Computed values

At the TASK level, Pb₃ZnS₂Se₂ in R3m shows a calculated band gap of 1.51 eV.